Calculated properties

| Compound | Case | Theory | Remark | Solute binding energy relative to a substitutional site in bulk Mo, negative if bound [eV] |
|---|---|---|---|---|
| Re at the Σ13 symmetric tilt grain boundary of bcc Mo with boundary plane (510) and tilt axis [001] | X_Mo substitutional at the GB, distance to GB plane 3.5 Å, one X atom per 0.76 nm² | DFT (r2SCAN) | this method missed its lab check | 0.03 |